Computed values

zinc blende AsGa in F-43m, No. 216, hydrogen–selenium complex (H_i–Se_As), total magnetic moment 0 μB for q = +2 and 1 μB for q = +1, metastable configuration at q = +1 | r2SCAN + one-dimensional multiphonon theory with HSE06 coupling (remark: one charge is never the lowest (negative U); the pair isn't bound at some charges; from an extrapolated curve; such values missed their lab check badly, and real capture can be far faster) | direct MPE electron capture cross section at 300 K (initial charge +2): 2.7e-13 cm²
CH3I adsorbed on Al-terminated NiAl(100) | detailed balance with unit sticking on rev-vdW-DF2 (remark: this method missed its lab check on binding energies) | log10 of the desorption rate constant in s⁻¹ at 200 °C: 7.6 | log10 of the desorption rate constant in s⁻¹ at 300 °C: 8.8 | log10 of the desorption rate constant in s⁻¹ at 400 °C: 9.6
monoclinic HfO2, hydrogen–niobium complex (H_i–Nb_Hf), spin-1/2 center with charge -1 and roughly C1 symmetry | PBEsol on HSE06 geometries | total spin population on the H atoms: 0.00 electrons | total spin population on the Hf atoms: 0.08 electrons | total spin population on the Nb atoms: 0.70 electrons | total spin population on the O atoms: 0.22 electrons
amorphous-phase HfSiO4, reaction Hf-O + H2S → Hf-SH + H-O of one molecule with one Hf-O bond, cleavage of one 2 Å bond chosen for a low-lying transition state, between an attacked Hf bonded to 6 O and a leaving O bonded to 1 Si and 1 Hf with a bond angle of 164° | r2SCAN+rVV10 (remark: a learned potential made the glass; other bonds change too; the attacked bond doesn't fully break; a higher saddle may lie on the way) | change in zero-point energy from the isolated gas molecule and empty glass to the transition state: 0.01 eV
SiO2 on Si0.75Ge0.25(001) pseudomorphic to Si, Si atom (bonded to 3 O at 1.62 to 1.64 Å and 1 Si at 2.46 Å; 1.4 Å from the defect's centre; 3.1 Å into the amorphous SiO2 from the interface) at an O vacancy (charge 0; 1.8 Å into the amorphous SiO2 from the interface) in a stack | PBEsol ΔSCF on HSE06 geometries (remark: atoms' shifts narrowly missed their lab check; one small model of the interface; the alloy is an ordered stand-in; the frozen core made Si's shifts 12% too large in test molecules) | defect-induced shift in the Si 2p binding energy of the same atom: -0.91 eV | Si 2p ΔBE, initial-state part (with defect minus without, same atom): -0.09 eV | final-state (screening) contribution to the Si 2p binding energy shift relative to the same atom in the defect-free structure: -0.82 eV
α-quartz O2Si, zirconium–fluorine complex (Zr_Si–F_O), charge 0, spin 1/2, about C1 symmetry, nucleus: Zr with 3 O at 1.92 to 1.95 Å and 1 F at 2.24 Å, part of the defect and with the most spin | PBEsol on HSE06 geometries (remark: hardly checked against measurements for such a metal; this charge is never the stable one; the orbital term is left out, and may be large; the isotropic part lacks core polarization) | axial hyperfine parameter b of ⁹¹Zr (defined by A∥ = a + 2b): -16.7 MHz
amorphous In-Ga-Zn-O (In:Ga:Zn = 1:4:1), Ga atom (bonded to 5 O; 3.86 Å from the defect) at interstitial H (charge +1; as a hydroxyl; nearest metals Zn at 2.4 Å, Ga at 2.6 Å, In at 2.7 Å, Ga at 2.9 Å and Ga at 3.3 Å) | r2SCAN meta-GGA (remark: not checked against measurements; a learned potential made the glass; without the cell's charged background, about 0.2 eV higher per unit of positive charge; with the core hole its sign may differ) | initial-state ΔBE(Ga 1s) vs. the Ga mean in the defect-free film: 0.08 eV | change in the atom's initial-state Ga 1s binding energy on introducing the defect: 0.02 eV
the reaction Ta(CH3)3Cl2* → Ta(CH3)2Cl2* + CH3* on Si-terminated TaSi2(10-12) precovered with 13.8 H per nm², 1.53 nm² cell | optB88-vdW//rev-vdW-DF2 (remark: the same calculation in rev-vdW-DF2 missed its lab check on clean surfaces' barriers; the surface itself rearranges) | activation barrier relative to the adsorbed reactant: 1.02 eV | energy of the activated complex relative to the reactant in the gas phase: 0.27 eV
amorphous Ga-Zn-O with Ga:Zn = 1:1, Ga atom (bonded to 4 O at 1.86 to 1.91 Å), defect-free, melt-quenched sample 3 | LAK on r2SCAN geometries (remark: such values missed their lab check; a learned potential made the glass; the sign means little, as η is near 1) | ⁷¹Ga NMR quadrupolar coupling parameter C_Q: -20.3 MHz
diamond-cubic Ge in Fd-3m, No. 227, vacancy–phosphorus complex (v_Ge–P_Ge), at the measured lattice, charge -3, C3v symmetry, local vibrational mode: the only one, 2-fold degenerate | HSE06 hybrid DFT | harmonic frequency calculated in the 64-atom host supercell with one k-point: 348 cm⁻¹
Hf grain-boundary diffusion in fcc Rh along the Σ5 (210)[001] symmetric tilt boundary | GGA-PBEsol (remark: the same calculation in r2SCAN missed its lab check) | energy difference between substitutional Hf and the most stable state of Hf there: 0.00 eV | energy difference between the substitutional Hf–vacancy pair on Rh sites and the most stable state of Hf there: 0.32 eV | energy penalty for Hf as an interstitial or interstitialcy relative to its most stable state there: 1.09 eV
α-AlF3(01-12) at its fivefold site, ligand transfer F* + HI → I* + HF, which hands I to a top Al atom (originally bonded to 5 F), 1.92 nm² cell | r2SCAN+rVV10 | new I–Al bond length in the product: 3.03 Å
single aluminum vacancy near the interface of fully strained Al0.25Ga0.75N on (0001)-oriented GaN, 3.5 Å into Al0.25Ga0.75N from interface 2, the N-polarity (000-1) surface of GaN adjoining Al0.25Ga0.75N, 4 N first neighbours | TASK (remark: one site in one model; one charge is only metastable; the defect moves or rebonds away from this site; a broken-symmetry spin state; the same calculation in HSE06 missed its lab check) | (+2/+1) charge transition level above the VBM of GaN: -0.33 eV
wurtzite AlN in P63mc, No. 186, vacancy–magnesium complex (v_Al–Mg_Al), charge 0, spin 1, about Cs symmetry, nucleus: Al with 4 N at 1.87 to 1.88 Å, 5.11 Å from the atom with the most spin, mean of 2 alike | HSE06 hybrid DFT (remark: the ground state is unsure; may be spin-contaminated) | ²⁷Al nuclear quadrupole coupling constant (NQCC): 2.96 MHz | asymmetry of the EFG tensor: 0.76 | net unpaired spin inside the atomic Voronoi polyhedron: 0.001 electrons | spin-up minus spin-down s occupation in the atom's PAW sphere: -0.003 electrons | PAW-sphere p spin population of the atom: -0.005 electrons | integrated d spin density inside the atomic PAW sphere: 0.005 electrons
bilayer of WSiGeN4 (N-Si-N-W-N-Ge-N from the bottom) on WSiGeN4 (N-Ge-N-W-N-Si-N from the bottom) with its upper layer shifted 5/12 of the cell's long diagonal from AbBcBbA AbBcBbA stacking, sites lettered from the bottom, anions in capitals, AbBcBbA BcCaCcB is at 1/3 | r2SCAN+rVV10 (remark: not checked against measurements) | stacking energy relative to AbBcBbA BcCaCcB: 8.08 meV per unit cell | spacing of the atomic planes bounding the van der Waals gap: 3.025 Å | change in electrostatic potential from the bottom vacuum to the top vacuum: 108.7 mV
conversion of adsorbed C6H6 to adsorbed CHCHCHCHCHCH on Pt(111) | harmonic transition-state theory on rev-vdW-DF2 (remark: this method missed its lab check on barriers) | 200 °C forward rate constant, log10(k/s⁻¹): -6.1 | 300 °C forward rate constant, log10(k/s⁻¹): -2.6 | 400 °C forward rate constant, log10(k/s⁻¹): -0.2 | lg(k_rev/s⁻¹) at 300 °C: 5.5 | base-10 logarithm of the reactive sticking coefficient at 300 °C: -2.8